Computed values

non-polar Pbcn phase of Hf0.5Zr0.5O2 with 12.5% of the cations replaced by Sn, stress-free, Hf14Zr14Sn4O64 SQS supercell, one configuration by HSE06 on r2SCAN+rVV10 geometries (remark: not checked against measurements) => calculated bandgap energy (counting any defect levels) 5.79 eV
gaseous CoO(OH), name: hydroxooxocobalt by PBE0-D3(BJ)//ωB97X-D3(BJ) (remark: not checked against measurements) => vertical electron affinity (VEA) 2.17 eV, adiabatic electron affinity 2.22 eV, anion VDE 2.33 eV
Σ9 symmetric tilt CSL boundary in fcc Al with boundary plane (221) and misorientation axis [1-10] by PBEsol + Landauer transport (remark: the same calculation in r2SCAN missed its lab check) => resistance-area product 0.347 fΩ m², mean electron reflectance 33.7 %, conductance per area from the Landauer formula 0.9697 ×10¹⁵ S/m²
La-substituted wurtzite AlN (8.33% of all cation sites) with substitution limited to every second c-plane cation layer, unstrained Al44La4N48 supercell by r2SCAN+rVV10 => Q_Bader(Al), mean 2.49 e, Q_Bader(La), mean 1.81 e, Q_Bader(N), mean -2.43 e
a 2-atom Co cluster on graphene, lowest form found, unreacted with the surface by rev-vdW-DF2 (remark: the same calculation in r2SCAN+rVV10 missed its lab check) => −E_form per atom of the adsorbed cluster, relative to isolated adatoms (positive = stable) 0.89 eV, ΔE for detaching one adatom to infinite separation on the surface 1.77 eV, energy per atom relative to the bulk metal 3.13 eV, binding energy per atom relative to free atoms (positive = bound) 2.04 eV
uncoated TiN(100) substrate, ordered monolayer of the phosphonic acid C12H11O3P (R-PO(OH)2 → RPO3H* + ½ H2, R = biphenyl-4-yl) by rev-vdW-DF2 (remark: this kind of calculation missed its lab check) => grafting density σ with minimum energy per molecule (σ = 3.2, 3.74 or 4.48) 3.74 molecules/nm²
polar orthorhombic (Pca21) Hf0.5Zr0.5O2 with Tb on 12.5% of the cation sites and compensating vacancies on 3.12% of the O sites, stress-free, one quasi-random Hf14Zr14Tb4O62 cell, single domain, axis 1 the long one and 3 along the polarization as counted from fluorite by PBEsol (remark: not checked against measurements) => elastic stiffness C44 69 GPa, elastic stiffness C55 57 GPa, elastic stiffness C66 93 GPa
thermally driven ALD of molybdenum on Mo(110) with [MoCp(η3-C3H5)(CO)2] in the first half-cycle and O2 in the second, doses: 10 Pa for 2 s then 100 Pa for 10 s, with 5 s purges by a mean-field microkinetic model on rev-vdW-DF2 (worse than guessing on published processes) (remark: this model missed its lab check; the precursor already loosens a ligand as it lands; the model has no sink for the precursor's carbon, so any that stays limits growth; saturation is unsure, as dense layers rebuild the surface; self-limited growth) => net growth per cycle of molybdenum at a deposition temperature of 400 °C 1.4 atoms/nm²
amorphous Si3N4 with 4.3 NH2 and 4.3 NH per nm², carrying the product of N-H* + Ru(C6H6)(chd) → N-Ru(C6H6)(chd·H)*, reaction Ru(C6H6)(chd·H)* + H2 → RuH(C6H6)(chd·H)* + H* (with that H on an atom that held the fragment), 1.16 nm² surface unit cell, gas-phase pressure of 10 Pa by transition-state theory on rev-vdW-DF2//r2SCAN+rVV10 (remark: not checked against measurements; a lower path may exist; its edge-sharing tetrahedra may be unusually reactive; one patch of a glass that a learned potential made; the precursor's own reaction is doubtful; the product can fall back, so it assumes a further step that takes 1 s; the slab has a lower form; with estimated vibrations) => log10 of the net rate per site in s⁻¹ at 150 °C, for this reaction in the absence of competing ones -6.6, log10 of the net rate per site in s⁻¹ at 250 °C, for this reaction in the absence of competing ones -7.4, log10 of the net rate per site in s⁻¹ at 350 °C, for this reaction in the absence of competing ones -8.0, log10 of the net rate per site in s⁻¹ at 450 °C, for this reaction in the absence of competing ones -8.4
amorphous InGaZnO4 (cooled at 270 K/ps), metal with a share of the trapped electrons at an O vacancy (charge 0) by r²SCAN (remark: such values missed their lab check, which had only other elements; a learned potential made the glass; some sites aren't minima in HSE06; some sites include a lasting rearrangement of the glass) => unsigned ¹¹⁵In QCC (C_Q), avg. of 28 In sites 242 MHz, min abs(C_Q) for ¹¹⁵In over 28 sites where that atom is In 122 MHz, largest absolute ¹¹⁵In quadrupole coupling constant C_Q among 28 sites where the atom is In 395 MHz, ¹¹⁵In C_Q magnitude std. dev. (1σ, 28 In sites) 82 MHz, unsigned ¹¹⁵In QCC (C_Q), avg. of the 5 sites with In–O CN of 3 309 MHz, unsigned ¹¹⁵In QCC (C_Q), avg. of the 16 sites with In–O CN of 4 225 MHz
gas-phase reaction Hf(NHiPr)(NMe2)3 → Hf(NH2)(NMe2)3 + propene by ωB97M-V//PBE0-D3(BJ) (remark: not checked against measurements) => ΔH^‡(298 K), single step 287.6 kJ/mol, single-step Gibbs free energy barrier at 298 K and 1 bar 288 kJ/mol, single-step Gibbs free energy barrier at 500 K and 1 bar 289 kJ/mol, single-step Gibbs free energy barrier at 700 K and 1 bar 290 kJ/mol
antiferrodistortive STO, F-for-O substitution, charge +1, on the O site with 2 Ti at 1.96 Å and 4 Sr at 2.67 to 2.85 Å, atom: Sr with 11 O at 2.66 to 2.86 Å and 1 F at 2.67 Å, 2.7 Å from the defect by r²SCAN => ground-state partial charge on strontium from Bader analysis 1.64 e, Bader charge difference Δq of Sr (defective minus pristine crystal) 0.01 e
bare (0001) face of ruthenium, reaction HfCpCl3 → Hf(C5H5)Cl2* + Cl* (HfCpCl3 = trichloro(cyclopentadienyl)hafnium), 1.01 nm² surface unit cell by r2SCAN+rVV10 (remark: this method missed its lab check on barriers) => TS energy relative to separated reactants -2.88 eV
a free-standing (101) film of 6 cation layers cut from tetragonal (P42/nmc) HfO2, indexed on a 3.6 × 3.6 × 5.2 Å cell, with 2 H2O taken up on each face per 45 Å² cell by r2SCAN+rVV10 (remark: not checked against measurements; sensitive to the arrangement of H) => magnitude of the vacuum-level offset between the two faces 0.08 eV, IE shift vs. bare film (from bulk Ev, avg. of both faces) -0.18 eV
Ti + Cr system (two neutral atoms in free space), energies in the center-of-mass system, collision at zero impact parameter, lowest state found by scalar-relativistic r2SCAN (remark: not checked against measurements; r2SCAN's free Ti atom has a configuration that isn't the lowest in CCSD(T)) => distance of closest approach at 1 eV 1.493 Å, distance of closest approach at 3 eV 1.409 Å, distance of closest approach at 10 eV 1.272 Å, distance of closest approach at 30 eV 1.100 Å, distance of closest approach at 100 eV 0.881 Å
hydroxylated anatase TiO2(001), OH_t density = 4.7 nm⁻² (t = terminal), reaction O-TiCl3* + H2O → O-TiCl2(OH)* + HCl (co-reactant's ligand exchange; following O-H* + TiCl4 → O-TiCl3* + HCl; the grafted Ti is bonded to one O and one OH of the surface), surface cell area 1.28 nm² by r2SCAN+rVV10 (remark: not checked against measurements) => adsorption energy before reaction (negative if bound) -1.01 eV
the reaction SiICH2CHCH2* → SiCH2CHCH2* + I* on Ni/Si-terminated NiSi(111) by harmonic transition-state theory on optB88-vdW//rev-vdW-DF2 (remark: the same calculation in rev-vdW-DF2 missed its lab check on barriers; the surface itself rearranges; the saddle has no imaginary mode on a rigid slab) => log10 k_fwd (s⁻¹) at 200 °C 11.9, log10 k_fwd (s⁻¹) at 300 °C 12.0, log10 k_fwd (s⁻¹) at 400 °C 12.1
a-InGaZnO (In:Ga:Zn = 2:1:1), In atom (bonded to 6 O at 2.07 to 2.32 Å), quenched structure 3, no defects by r²SCAN (remark: such values missed their lab check, which had only other elements; a learned potential made the glass) => C_Q (e²qQ/h) of ¹¹⁵In -212 MHz, η (EFG) 0.21
substitutional Ag on Co sites at the Σ11 (113)[1-10] symmetric tilt grain boundary of fluorite-type CoSi2, area per solute atom of 0.94 nm² by RPBE (remark: not checked against measurements; the fracture surfaces are metastable) => Rice-Wang strengthening energy per solute atom (positive = strengthening, negative = embrittling), solute left at its as-cleaved site -1.36 eV
periodic stack of TiO2 and SnO2 (001) layers sharing one rutile lattice, 1 and 1 cation planes in turn, stress-free, space group Cmm2, the ideal rutile cell's axes a ≤ b by LDA (remark: not checked against measurements; undoped rutile TiO2 comes out much too soft) => avg. Ti polar shift ∥ a 0.000 Å, mean Ti polar displacement ⟨ub⟩ 0.000 Å, average polar displacement of Ti along c 0.094 Å
a-SiO2 with an OH site density of 4.1 sites/nm², reaction O-H* + Ru(PhEt)(Et-chd) → O-Ru(PhEt)(Et-chd·H)* (Ru(PhEt)(Et-chd) = (1-ethyl-1,4-cyclohexadiene)(ethylbenzene)ruthenium) at a full inhibitor layer of trimethoxy(propyl)silane (bound by Si(nPr)(OMe)3 + H* → SiC5H13O2* + CH4O; 2.8 per nm²), less one molecule per cell,, 1.45 nm² surface unit cell, gas-phase pressure of 10 Pa by transition-state theory on optB88-vdW//r2SCAN+rVV10 (remark: not checked against measurements; from a constrained structure, not a true saddle; one patch of a glass that a learned potential made; the product can fall back, so it assumes a further step that takes 1 s; the slab has a lower form; with estimated vibrations) => log10 of the net rate per site in s⁻¹ at 150 °C, for this reaction in the absence of competing ones -14.5, log10 of the net rate per site in s⁻¹ at 250 °C, for this reaction in the absence of competing ones -13.6, log10 of the net rate per site in s⁻¹ at 350 °C, for this reaction in the absence of competing ones -14.0
gaseous TiCp2(NH2)2 by PBE0-D3(BJ) => shortest Ti–C bond distance between the central atom and a ligand 2.400 Å, largest Ti-C separation between central Ti and a ligand C 2.421 Å, Ti-L bond length (L bound through N) 1.958 Å, intrinsic atomic orbital charge on the central Ti 1.28 e, q(Ti) of the central atom from Bader analysis 1.97 e
the reaction Nb(CH3)3Cl2(g) + 37/4 SiH2Cl2(g) → NbSi2(s) + 17/4 SiCl4(g) + 3 SiH3CH3(g) + 3 H2(g) + 7/2 HCl(g) by rev-vdW-DF2 (remark: this method missed its lab check, putting depositions too far uphill) => reaction energy without zero-point or thermal corrections -1.27 eV, Gibbs free energy of reaction at 200 °C and 1 bar partial pressure of each gas -2.49 eV, Gibbs free energy of reaction at 300 °C and 1 bar partial pressure of each gas -2.71 eV, Gibbs free energy of reaction at 400 °C and 1 bar partial pressure of each gas -2.94 eV
V on Pt(110) in pseudomorphic registry by PBEsol (remark: the same calculation in r2SCAN+rVV10 missed its lab check on wetting) => energy change per atom on transferring metal from its unstrained bulk to monolayer 1 (negative when it wets) -0.86 eV, layer-resolved formation energy per atom, ML 2, relative to unstrained bulk metal 0.60 eV, layer-resolved formation energy per atom, ML 3, relative to unstrained bulk metal -0.39 eV, change in surface free energy from the first ML at 0 K, with the metal chemical potential set to the bulk metal -1.26 J/m², energy per film atom to move the first monolayer from on top of the substrate to just below its top layer -0.55 eV
wurtzite Al0.75Sc0.25N with 8.33% La on the cation sublattice, (0001) film, +2% biaxial strain, one Al32Sc12La4N48 SQS by LDA (remark: not checked against measurements) => longitudinal wave velocity along the c axis at constant electric displacement 8.01 km s⁻¹
zinc blende GaN with Li on 12.5% of the cation sites and Nb on 12.5% of the cation sites, stress-free, one quasi-random Ga36Li6Nb6N48 cell by PBEsol (remark: not checked against measurements) => a 4.545 Å
SiGe (F-43m), recoiling Ge atom, bonded to 4 Si, 144-atom cell at 0 K, kicked about 3° off [100], 52° from pointing at a bonded neighbour, on a line that passes 1.8 Å from the Si atom 4.2 Å ahead by r2SCAN molecular dynamics => peak kinetic energy of any non-PKA atom (6.91 eV recoil) 0.7 eV, peak kinetic energy of any non-PKA atom (8.29 eV recoil) 1.0 eV, peak kinetic energy of any non-PKA atom (9.95 eV recoil) 1.0 eV, peak kinetic energy of any non-PKA atom (11.9 eV recoil) 1.0 eV, peak kinetic energy of any non-PKA atom (14.3 eV recoil) 2.0 eV, peak kinetic energy of any non-PKA atom (15.7 eV recoil) 3.0 eV
CH3N(CH2)CH2 adsorbate on the Al/Ir-terminated IrAl(110) facet by rev-vdW-DF2 (remark: this method missed its lab check) => formation energy w.r.t. CH4(g) + NH3(g) + H2(g) 1.96 eV
zinc-blende gallium arsenide (No. 216), Ir-for-Ga substitution by r²SCAN => minimum Ir–As interatomic distance in charge state -1 2.38 Å, Ir dopant offset from the lattice site at q = -1 0.16 Å
the gas-phase dissociative ionization e⁻ + SbCl2(NCO) → SbCl(NCO)⁺ + Cl + 2 e⁻ by PBE0-D3(BJ)//ωB97X-D3(BJ) (remark: not checked against measurements) => reaction threshold energy from thermochemistry at 0 K 11.52 eV
intermediate minimum along the reaction coordinate for In–O scission by NH3 in the water-solvated In2O3 model cluster In(OH)2(H2O)-OIn(OH)2(H2O), 3 further explicit waters, etchant at 1 mol/L, a path on which the metal first binds the new group; at this point: with the bond whole and a new group other than water on the metal by ωB97M-V/SMD//B3LYP-D4 => In-O WBO (bond to leaving group) 0.35, IAO charge on the central In atom 1.56 e, q_IAO(leaving O) -0.91 e, In-N Wiberg bond order (new bond) 0.33
Si2N2O/Si(001) interface, Si atom (bonded to 1 O at 1.64 Å and 3 N at 1.73 to 1.79 Å; 1.3 Å into the amorphous Si2N2O from the interface) in a stack by HSE06 (remark: one small model of the interface) => q_Si (IAO, ground state) 1.55 e